Computed values

compound; symmetry; method; nearest neighbours (La–Fe) [Å]; nearest neighbours (La–Ag) [Å]
La4FeAg; C2/c; r2SCAN; 2.90; 3.23